Calculated properties

1. Ge(110)-H surface, reaction H(g) + H* → H2(g) (abstraction by a radical) at a surface Ge atom, 1.36 nm² slab cell: r²SCAN+rVV10 (remark: not checked against measurements) energy of the separated products relative to the separated reactants -1.50 eV, E_rxn with the gaseous product still adsorbed, relative to the separated reactants -1.53 eV, desorption energy of the gaseous product 0.03 eV
2. amorphous SiO₂ surface with an OH density of 4.1 nm⁻², reaction O-[C3H9Si]* + Hf(MeCp)2Me2 → O-Hf(MeCp)2Me* + [C3H9Si]Me (Hf(MeCp)2Me2 = dimethylbis(methylcyclopentadienyl)hafnium) at a full inhibitor layer of (dimethylamino)trimethylsilane (bound by SiMe3(NMe2) + H* → SiC3H9* + C2H7N; 2.8 per nm²), lateral cell area: 1.45 nm²: r²SCAN+rVV10 (remark: not checked against measurements; one patch of a glass that a learned potential made; the slab has a lower form) reaction energy with the products still adsorbed, referenced to the separated reactants -0.09 eV, reaction energy between isolated reactants and isolated products -0.75 eV
3. surface reaction TiI₂(ads) + H(ads) → TiI(ads) + HI(ads) on γ-TiAl(110), Al-terminated: rev-vdW-DF2 (remark: this method puts whole depositions too far uphill) energy of reaction with all species adsorbed separately 2.36 eV
4. SiBrCl₂* decomposition to SiCl₂* + Br* on the Si termination of C49-TiSi₂(021) in the a < c < b cell setting: rev-vdW-DF2 (remark: not checked against measurements) energy of reaction with all species adsorbed separately -0.71 eV
5. Langmuir–Hinshelwood step AlH₂* + Ti(N(CH₃)₂)2Cl₂* → AlH₂Cl* + Ti(N(CH₃)₂)2Cl* on the Al-terminated Al₃Ti(110) facet: rev-vdW-DF2 (remark: this method puts whole depositions too far uphill) energy of reaction with all species adsorbed separately -0.14 eV
6. the reaction Al(N(CH3)2)F2* → Al(N(CH3)2)F* + F* on Al-terminated RuAl(100): rev-vdW-DF2 (remark: this method puts whole depositions too far uphill) energy of reaction with all species adsorbed separately 0.69 eV
7. SiH₂OC(CF₃)(CHC(CF₃)(O))* → hfac* + SiH₂* on Rh(211), hfac: hexafluoroacetylacetonate: rev-vdW-DF2 (remark: not checked against measurements) energy of reaction with all species adsorbed separately -0.34 eV
8. cyclo[C(CHCH)CHCHCHCHCH]* + O* → cyclo[C(CHCH)CCHCHCHCH]* + OH* on Ru(101̄5): RPBE//rev-vdW-DF2 (remark: not checked against measurements) energy of reaction with all species adsorbed separately 0.54 eV
9. Al(Me-amd)I* → Al(Me-amd)* + I* on the Al/Ir-terminated IrAl(110) surface, Me-amd: N,N'-dimethylacetamidinate: r²SCAN+rVV10//rev-vdW-DF2 (remark: this method puts whole depositions too far uphill) energy of reaction with all species adsorbed separately -0.39 eV
10. H/Si(110) (1 H on each first-layer Si), reaction Si-H* + SiH4 → Si-SiH3* + H2, lateral cell area: 1.25 nm²: HSE06-D3(BJ)//r²SCAN+rVV10 (remark: not checked against measurements) reaction energy with the products still adsorbed, referenced to the separated reactants -0.25 eV, reaction energy between isolated reactants and isolated products -0.19 eV, desorption energy of the gaseous by-product 0.06 eV
11. bare W(110), reaction [C2H5O]* + HfCp2Me2 → Me* + [C2H5O]Hf(C5H5)2Me (HfCp2Me2 = bis(cyclopentadienyl)dimethylhafnium) at a full inhibitor layer of ethanol (bound by EtOH → C2H5O* + ½ H2; 6.7 per nm²), 1.48 nm² cell: r²SCAN+rVV10 (remark: not checked against measurements) reaction energy with the products still adsorbed, referenced to the separated reactants -0.03 eV
12. amorphous Si3N4 with 4.3 F and 4.3 NH per nm², reaction Ru(tmm)(CO)3 → Ru(tmm)(CO)2* + CO (Ru(tmm)(CO)3 = tricarbonyl(trimethylenemethane)ruthenium), 1.16 nm² cell: rev-vdW-DF2//r²SCAN+rVV10 (remark: not checked against measurements; its edge-sharing tetrahedra may be unusually reactive; one patch of a glass that a learned potential made; the slab has a lower form) reaction energy with the products still adsorbed, referenced to the separated reactants 0.81 eV, reaction energy between isolated reactants and isolated products 0.98 eV, desorption energy of the gaseous by-product 0.17 eV
13. amorphous Al₂O₃ network, reaction Al-O + H2O → Al-OH + H-O of one molecule with one Al-O bond, scission of a representative 1.79 Å bond, with 4 O around the attacked aluminum and 3 Al around the leaving oxygen, whose other bonds lie 125° and 134° from it: r²SCAN+rVV10 (remark: this method missed its lab check on reaction energies; a learned potential made the glass; other bonds change too; the search is unsure in glasses with a metal; the attacked bond doesn't fully break) ΔE_r with respect to the isolated gas molecule and the empty glass host (exothermic if < 0) 0.42 eV
14. Ti(HBr)NBr₂* formation from Ti(NH)Br₃* on N/Ti-terminated TiN(100): r²SCAN+rVV10//rev-vdW-DF2 (remark: this method puts whole depositions too far uphill; a bond is so stretched that an adsorbate may be little more than its pieces) energy of reaction with all species adsorbed separately 2.47 eV
15. reaction SiN(CH3)2* → N(CH3)2* + Si* on Si-terminated PtSi(011) (axes b < a < c): RPBE//rev-vdW-DF2 (remark: not checked against measurements) energy of reaction with all species adsorbed separately -0.33 eV
16. amorphous Ta₂O₅ surface with an OH density of 4.7 nm⁻², reaction [C6H6N]* + Ru(tmm)(CO)3 → [C6H6N]Ru(tmm)(CO)2* + CO (Ru(tmm)(CO)3 = tricarbonyl(trimethylenemethane)ruthenium) at a full inhibitor layer of aniline (bound by aniline + OH* → C6H6N* + H2O; 3.9 per nm²), less one molecule per cell,, lateral cell area: 1.27 nm²: optB88-vdW//r²SCAN+rVV10 (remark: not checked against measurements; one patch of a glass that a learned potential made; the slab has a lower form) reaction energy with the products still adsorbed, referenced to the separated reactants 1.26 eV, reaction energy between isolated reactants and isolated products 1.43 eV